First-principles data

With r²SCAN, we obtain for SrMg₂Au₄ (space group I4/mmm, No. 139) a bulk modulus B_0 of 79 GPa. With r²SCAN, we obtain for Cu₅Ge (112̄0) (space group R32, No. 155) a surface formation energy of 1.19 J m⁻². With r²SCAN, we obtain for Ti3WN6 (space group Cmc21) an E_form of -1.11 eV/atom. With r²SCAN+rVV10, we obtain for MgB₂ (magnesium diboride) (space group I4₁/amd, No. 141) an unscreened plasma frequency along a of 8.04 eV, a b-axis plasma frequency of 8.04 eV, a plasma energy along the c direction of 3.71 eV and an ω_p (maximum over directions) of 8.04 eV.